Calculated properties

With rev-vdW-DF2, we obtain for adsorbed CH3CH2O on Me-amd-precovered (2.5 nm⁻²) Ir(111) (1.61 nm² cell, Me-amd: N,N'-dimethylacetamidinate) (remark: this method missed its lab check on clean surfaces) a formation energy (against CH4(g), H2O(g) and H2(g)) of 1.51 eV.